Computed values

Formula, Space group, System, Functional, Remark, "Binding energy of interstitial B to the vacancy (positive if they attract, without zero-point energy) [eV]", "Binding energy of interstitial B to the vacancy (positive if they attract, with zero-point energy) [eV]"
vanadium carbide VC, Fm3̄m, "bound B–vacancy pair, with the vacancy on the V site,, B coordinated to 4 C, host C in off-lattice positions", r²SCAN, "not checked against measurements; run without spin, though r2SCAN would give the crystal moments; the lone vacancy reconstructs, with host C displaced off the lattice sites", 2.61, 2.62